Simulation summary

Q: What does r2SCAN meta-GGA give for an O atom (bonded to 2 In and 1 Ga; 3.63 Å from the defect) at an O vacancy (charge +2; the missing O was bonded to 3 In and 1 Ga; nearest metals Ga at 2.0 Å, In at 2.3 Å, In at 2.7 Å, In at 2.8 Å and In at 3.1 Å) in amorphous In-Ga oxide (In:Ga = 3:1) (remark: not checked against measurements; a learned potential made the glass; without the cell's charged background, about 0.2 eV higher per unit of positive charge; with the core hole its sign may differ)?
A: The initial-state O 1s binding-energy shift (relative to its element's mean in the defect-free film) is 0.21 eV and the initial-state O 1s binding-energy shift (relative to the same atom without the defect) is 0.01 eV.

Q: What does DFT (PBEsol) give for site-exchange disorder in TiSi in Pnma, No. 62 (degree of long-range order 0.75 on a scale from 0 (random) to 1 (ordered), ferromagnetic initial guess) (remark: the lattice partly rebuilt itself on relaxing; a cell changed shape, which a film might not allow; relaxed without spin)?
A: The root-mean-square displacement of the atoms from their lattice sites is 0.46 Å and the largest principal strain against the perfect crystal at equal volume (in any cell, uncertain by up to 2 points) is 3.8 %.

Q: What does HSE06 hybrid DFT give for interstitial Mo (Mo<sub>i</sub>) in hexagonal GeO<sub>2</sub> (in the energetically most favorable arrangement on its migration route) (remark: a rival form or path lies close; the supercell may bias an open shell's anisotropy; not checked against measurements)?
A: The lowest principal value of the elastic dipole (positive if it expands the crystal) (charge +2, Fermi level at the valence band top) is 1.7 eV, the middle principal value of the elastic dipole (positive if it expands the crystal) (charge +2, Fermi level at the valence band top) is 6.7 eV and the highest principal value of the elastic dipole (positive if it expands the crystal) (charge +2, Fermi level at the valence band top) is 7.4 eV.

Task: estimate the PBEsol ΔSCF on r2SCAN+rVV10 geometries result for a Cl atom (bonded to Mo, and to Hf of the surface; Cl-Mo 2.60 Å, Cl-surface Hf 2.65 Å) of intact adsorbed MoOCl4 on bare monoclinic HfO2(-111) (coverage 0.76 per nm²) (remark: not checked against measurements).
Answer: core-level Cl 2p3/2 binding-energy shift (relative to Cl bonded to Mo in gaseous MoOCl4) -2.02 eV